We ran rev-vdW-DF2 on the surface reaction CH$_{2}$CH_ads → CH$_{2}$C_ads + H_ads on C54-type TiSi$_{2}$(131) terminated by both Si and Ti atoms (axis convention a < b < c) (remark: this method missed its lab check) and found that its activation barrier relative to the adsorbed reactant is 0.75 eV.